{"formula": "Mn2FeGa", "sg": "P4/mmm", "xc": "DFT (r2SCAN)", "remark": "doubtful: it relaxed to a cell whose proportions differ from the given one's by over 8%", "formation energy from the elements [eV per atom]": -0.13}
{"formula": "CeZrS4", "sg": "P4/mmm", "case": "(1,1) superlattice", "xc": "DFT (r2SCAN)", "atomic volume [Å³ per atom]": 21.9}
{"formula": "RbTlF2", "sg": "Pmma", "case": "4 + 4 superlattice", "xc": "DFT (LDA)", "remark": "doubtful: it includes the strain energy of another functional's geometry", "formation energy from the elements [eV per atom]": -2.45}
{"formula": "SnPbTe2", "sg": "P-3m1", "case": "(1,1) superlattice", "xc": "DFT (LDA)", "electronic DOS in a window of about ±0.4 eV centered on the Fermi energy [states/eV per atom]": 0.190}